crystal	space group	system	method	remark	result
SrRu2Sb2	I4/mmm	-	r2SCAN, for the best-conducting or the mean polarisation	above a zero of ε1 at 1.46 eV that is too damped to count	first plasmon energy Ep (best-conducting or mean polarisation) 11.94 eV
Mg6AuGa2	P-6	-	r2SCAN, for the best-conducting or the mean polarisation	-	first plasmon energy Ep (best-conducting or mean polarisation) 12.06 eV
SrCd4	Imma	-	r2SCAN, for the best-conducting or the mean polarisation	-	first plasmon energy Ep (best-conducting or mean polarisation) 8.29 eV
Hf3TcCl2	P4mm	-	r2SCAN, for the best-conducting or the mean polarisation	-	first plasmon energy Ep (best-conducting or mean polarisation) 21.39 eV
Li5Ni3N3	P-62m	-	r2SCAN+rVV10, for the best-conducting or the mean polarisation	-	first plasmon energy Ep (best-conducting or mean polarisation) 4.42 eV
K2Hf3Se3S3	Cm	wavelength: 633, thickness: 10	r2SCAN+rVV10, for the best-conducting or the mean polarisation	-	first plasmon energy Ep (best-conducting or mean polarisation) 1.51 eV; interband onset energy (interband ε₂ = 1, best-conducting or average polarisation) 2.33 eV
Au2Tl2Br	I4/mmm	-	r2SCAN+rVV10, for the best-conducting or the mean polarisation	above a zero of ε1 at 1.76 eV that is too damped to count	first plasmon energy Ep (best-conducting or mean polarisation) 10.43 eV
Ca2PtAuAs2	P-6m2	wavelength: 633, thickness: 10	r2SCAN+rVV10, for the best-conducting or the mean polarisation	-	first plasmon energy Ep (best-conducting or mean polarisation) 13.47 eV